OFR2 predicts that the Mg-La-Pt-Pd compound Mg$_3$La$_3$Pt$_2$Pd in P$\bar{6}$2m has a density of states within about 0.2 eV of the Fermi level of 0.763 states/eV per atom.